Calculated properties

Task: estimate the transition-state theory on RPBE result for a single Bi adatom at a type-A step edge (square microfacet) of Ni(111) (remark: the same calculation in r2SCAN+rVV10 missed its lab check on barriers; only a scale, as the barrier is under 3 kT).
Answer: k_terrace per path for hopping (T = 25 °C) 5.9e+10 s⁻¹, k_terrace per path for hopping (T = 100 °C) 1.1e+11 s⁻¹, k_terrace per path for hopping (T = 250 °C) 2.1e+11 s⁻¹ and k_terrace per path for hopping (T = 400 °C) 3e+11 s⁻¹